{"compound": "Al", "space_group": "Fm-3m", "system": "Ga on Al's site at the intrinsic stacking fault on (111)", "method": "RPBE on rescaled r²SCAN geometries (VASP)", "remark": "not checked against measurements", "E_seg at the site nearest the fault plane, negative for binding [eV]": -0.033}
{"compound": "Hf0.5Zr0.5O2 (polar orthorhombic Pca2₁) doped with Y on 6.25% of the cation sublattice and charge-balanced by vacancies on 1.56% of O sites", "system": "(001) film, +2% biaxial strain, Hf15Zr15Y2O63 SQS cell, homogeneous polarization switching with polar and spacer layers interchanged", "method": "r2SCAN", "remark": "the same calculation in r2SCAN+rVV10 missed its lab check; probably an upper bound; real films switch at far lower fields", "intrinsic coercive field for forward switching, from the steepest slope of the energy path [MV/cm]": 24.9, "intrinsic Ec from the steepest slope of the path (backward) [MV/cm]": 22.2}
{"compound": "H-capped (001) face of germanium with 2×1 periodicity", "system": "band of the twist of GeH2 bonded to two Ge (mixed with the wag of GeH2 bonded to two Ge; 2 modes per cell) at the reacting site before the step H* + H* → H2(g) (with both atoms from the first of two neighbouring top atoms that aren't dimerised (GeH-H and GeH-H); each site atom also has an outer H), in-plane cell area of 2.6 nm²", "method": "r²SCAN+rVV10", "harmonic band position averaged over modes with intensities as weights [cm^-1]": 561, "harmonic wavenumber with deuterium substituted for hydrogen [cm^-1]": 398}
{"compound": "disordered RuO2 layer on Ru(0001), with 3.8 OH per nm² (a model of ruthenium's native oxide)", "system": "reaction SiMe2(NMe2)2 → SiMe2(NMe2)* + NMe2* (SiMe2(NMe2)2 = bis(dimethylamino)dimethylsilane), in-plane cell area 1.57 nm², pressure of the gas 10 Pa", "method": "transition-state theory on r²SCAN+rVV10", "remark": "this method missed its lab check on sticking probabilities; includes a change of the surface's moments; includes a rearrangement of the surface; one patch of a glass that a learned potential made; with estimated vibrations", "log10(ν / s⁻¹) of the reaction out of the adsorbed state at 250 °C": 14.2, "common logarithm of the forward reaction rate coefficient (per second, from the adsorbed state) at 250 °C": 1.7}
{"compound": "CHCHCHCHCC* + O* → CCHCHCHCC* + OH* step on the (111) surface of Cu", "method": "optB88-vdW//rev-vdW-DF2", "remark": "the same calculation in rev-vdW-DF2 missed its lab check", "activation energy relative to the separately adsorbed reactants [eV]": 0.89}
{"compound": "tetragonal BaTiO3", "space_group": "No. 99", "system": "H interstitial", "method": "DD-RSH-CAM", "remark": "the perfect host is probably unstable at 0 K; a lower state may be missing; this method missed its lab check", "(+/0) level relative to the valence band maximum [eV]": 3.65, "donor ionization energy (+/0) [eV]": 0.70}
{"compound": "adsorbate-free Ru(0001) compared to AlN(0001) with its top-layer Al atoms fully covered by NH2 and NH3 in a 3:1 ratio", "system": "initial uptake of bis(ethylcyclopentadienyl)ruthenium after the inhibitor acetic acid (100 Pa; a full layer wherever it stays), p_precursor = 10 Pa", "method": "transition-state theory on optB88-vdW//r²SCAN+rVV10 (no better than guessing on published processes)", "remark": "r2SCAN+rVV10 missed its lab check on sticking probabilities; first steps on ideal surfaces, not a film's selectivity; this approach missed its lab check on selectivity; uptake on AlN may be too low; uptake on Ru(0001) is rough", "log10[uptake rate on Ru(0001) / uptake rate on AlN] at 150 °C": -9.7, "log10[uptake rate on Ru(0001) / uptake rate on AlN] at 250 °C": -8.1, "log10[uptake rate on Ru(0001) / uptake rate on AlN] at 350 °C": -6.9}
{"compound": "amorphous Al2O3 film surface with an areal OH density of 7.2/nm²", "system": "reaction CHO2* + H* → H2 + CO2* at a full inhibitor layer of HCOOH (bound by HCOOH + OH* → CHO2* + H2O; 4.5 per nm²), A = 1.11 nm² per cell", "method": "transition-state theory on r²SCAN+rVV10", "remark": "this method missed its lab check on layers' densities and losses; one patch of a glass that a learned potential made; the initial surface has a lower form; the slab has a lower form; with estimated vibrations", "log10 of the forward-reaction A-factor (in 1/s) at 250 °C": 13.5, "250 °C rate constant in the forward direction, as log10(k/s⁻¹)": -4.5}
{"compound": "isolated neutral Mg–Cl diatomic system", "system": "lowest electronic state found, head-on collision, vs. center-of-mass energy", "method": "scalar-relativistic PBE0", "remark": "not checked against measurements", "closest-approach distance at 1 eV [Å]": 1.638, "closest-approach distance at 3 eV [Å]": 1.564, "closest-approach distance at 10 eV [Å]": 1.403, "closest-approach distance at 30 eV [Å]": 1.171, "closest-approach distance at 100 eV [Å]": 0.846, "closest-approach distance at 300 eV [Å]": 0.609}
{"compound": "hydrogenated amorphous SiCN with 39 atomic percent hydrogen (simulated as Si36N22C28H54)", "system": "reaction Si-CH3 + H2S → Si-SH + CH4 of one molecule with one Si-CH3 bond, lowest among the bonds of this kind examined", "method": "r²SCAN+rVV10", "remark": "this method missed its lab check on reaction energies; the glass is a bond-switching model", "ΔEr (free gas + empty glass → reacted glass + free gaseous byproduct, < 0 if favorable) [eV]": -1.04}
{"compound": "NiSi2", "space_group": "Fm-3m", "system": "Co on Si's site", "method": "RPBE + defect scattering theory", "remark": "not checked against measurements; the real crystal may never be dilute in its defects; may not be converged with the cell's size; its electronic state is unsure", "dρ_0/dc (c → 0) [μΩ cm per at.%]": 18.2}
{"compound": "the reaction MoO(OH)F2* + H* → MoOF2* + H2O* on Mo(110)", "method": "rev-vdW-DF2", "remark": "this method missed its lab check; the saddle is only one stage's, and another may be higher; DFT didn't follow the whole path", "activation energy relative to the separately adsorbed reactants [eV]": 1.74}
{"compound": "amorphous HfO2 with 6.7 OH per nm²", "system": "tricarbonyl(trimethylenemethane)ruthenium adsorbed on a full inhibitor layer of 3-hexyne (bound by hexyne + H* → C6H11*; 2.5 per nm²), 1.19 nm² cell, gas at 10 Pa", "method": "transition-state theory on optB88-vdW//r²SCAN+rVV10", "remark": "not checked against measurements; one patch of a glass that a learned potential made; with estimated vibrations", "log10 of the equilibrium fractional coverage of the molecular (non-dissociated) precursor state at 250 °C, ignoring its reactions": -6.9}
{"compound": "gas-phase oxygen transfer Ir(acac)(CO)2 + N2O → IrO(acac)(CO)2 + N2", "system": "acac: acetylacetonate", "method": "r²SCAN-D4//ωB97X-D3(BJ)", "remark": "the same calculation in ωB97M-V missed its lab check on activation energies", "298 K enthalpy of the transition structure for elementary step 2 of 2 on the singlet PES relative to infinitely separated reactants [kJ/mol]": 157.0}
{"compound": "the gas-phase dissociation GaCl2(OSiMe3)⁻ → GaCl(OSiMe3)⁻ + Cl", "method": "ωB97M-V//ωB97X-D3(BJ)", "remark": "not checked against measurements", "0 K dissociation energy [eV]": 2.94}
{"compound": "homogeneous gas reaction in which CrO2Cl2 and BH3 swap ligands to yield CrH(O)2Cl and BH2Cl", "method": "ωB97X-D3(BJ)", "entropy of the singlet transition state for step 2 of 2 relative to the separated reactants at 298 K and 1 bar [J/(mol K)]": -153.4, "ΔZPE‡ relative to separated reactants (singlet path, step 2 of 2) [kJ/mol]": 13.2}
{"compound": "an O vacancy near the interface of amorphous Al2O3 on amorphous SiO2", "system": "1.2 Å into the amorphous Al2O3 from interface 1, at a site bonded to 3 Al", "method": "TASK", "remark": "one site in one model; a nearby site is lower; a lower state of another sort isn't counted; includes a wider rearrangement of the stack; a lower structure may be missing; the same calculation in HSE06 missed its lab check", "(+2/0) charge transition level above the VBM of amorphous Al2O3 [eV]": 3.52}
{"compound": "gaseous Sc(SH)2⁻", "system": "singlet, anion of: bis(sulfanyl)scandium", "method": "r²SCAN-D4//ωB97X-D3(BJ)", "S–T gap E_triplet − E_singlet (without ZPVE) [eV]": 0.16}
{"compound": "clean (100) surface of TiN", "system": "reaction Mo(PhEt)2 → C16H19Mo* + H* (by C-H scission, on the surface's metal atoms; Mo(PhEt)2 = bis(ethylbenzene)molybdenum) at a full inhibitor layer of bis(dimethylamino)dimethylsilane (bound by SiMe2(NMe2)2 → SiC4H12N* + C2H6N*; 1.1 per nm²), less one molecule per cell,, in-plane cell area 1.78 nm², pressure of the gas 10 Pa", "method": "transition-state theory on r²SCAN+rVV10", "remark": "not checked against measurements; a structure isn't fully relaxed; from a constrained structure, not a true saddle; with estimated vibrations", "log10 of the site-normalised net rate (s⁻¹) at 150 °C, parallel reactions not considered": -2.3, "log10 of the site-normalised net rate (s⁻¹) at 250 °C, parallel reactions not considered": -2.2, "log10 of the site-normalised net rate (s⁻¹) at 350 °C, parallel reactions not considered": -2.1}
{"compound": "Sn-doped polar orthorhombic (Pca2_1) ZrO2 with Sn on 6.25% of the cation sites and uncompensated vacancies on 1.56% of the O sites", "system": "stress-free boundary conditions, one quasirandom Zr30Sn2O63 simulation cell, whole-cell polarization switching that swaps polar and spacer layers", "method": "r²SCAN+rVV10", "remark": "this method missed its lab check; real films switch at far lower fields", "intrinsic coercive field for forward switching, from the steepest slope of the energy path [MV/cm]": 8.5, "intrinsic Ec from the steepest slope of the path (backward) [MV/cm]": 6.8}
{"compound": "W(C2H5)F3(a) → W(C2H5)F2(a) + F(a) on the W(110) facet", "method": "optB88-vdW//rev-vdW-DF2", "remark": "the same calculation in rev-vdW-DF2 missed its lab check", "reaction barrier measured from the adsorbed reactant [eV]": 0.72}
{"compound": "Li2Ca2Ta3O10", "space_group": "No. 139", "system": "r2SCAN-relaxed structure", "method": "r2SCAN", "specific Sharvin conductance, (001) plane [×10¹⁵ S/m²]": 0.0139, "specific Sharvin conductance, (100) plane [×10¹⁵ S/m²]": 0.219, "specific Sharvin conductance, (110) plane [×10¹⁵ S/m²]": 0.216, "specific Sharvin conductance, (101) plane [×10¹⁵ S/m²]": 0.216, "specific Sharvin conductance, (111) plane [×10¹⁵ S/m²]": 0.215}
{"compound": "breaking of the Si-C bond by H2O attack on Si(OH)3-CH3 (a molecular model of low-k organosilicate) in aqueous media", "system": "3 further explicit waters, in pure water, a second alternative to the lowest path found, dissociative path", "method": "ωB97M-V/C-PCM//B3LYP-D4", "remark": "this method missed its lab check", "overall free-energy barrier ΔG‡ (25 °C, largest climb from the reactants or any earlier minimum) [kJ/mol]": 216.0}
{"compound": "freestanding (100)-oriented film of rocksalt MgO (Fm-3m, 12 cation layers thick)", "system": "without adsorbed species", "method": "r²SCAN+rVV10", "remark": "the same calculation in HSE06 missed its lab check; the k-mesh can miss a band edge", "bulk-referenced ionization potential (average of the two surfaces) [eV]": 5.45}